First-principles data

SrIrGa6 (space group P4/mmm, no. 123)
functional: r2SCAN
C_abs/V of a small sphere in water (400–700 nm): 18 μm²/μm³
C_abs/V of a small sphere in water (700–1350 nm): 4.8 μm²/μm³